{"formula": "PtNi2Cr", "sg": "P4/mmm", "xc": "DFT (r2SCAN)", "magnetic moment [μB per atom]": 0.55}
{"formula": "TiHfCN", "sg": "R3m", "xc": "DFT (r2SCAN)", "interband ε2 (3 eV)": 8.8, "interband ε2 (5 eV)": 10}
{"formula": "GaScO3", "sg": "P6_3/mmc", "xc": "hybrid DFT (HSE06)", "calculated least direct gap [eV]": 4.82, "calculated band gap with spin-orbit coupling [eV]": 4.71}
{"formula": "TiZrSe4", "sg": "C2/m", "xc": "r2SCAN+rVV10", "energy above hull [meV/atom]": 20, "cohesive energy [eV/atom]": 5.03, "density [g/cm³]": 5.27}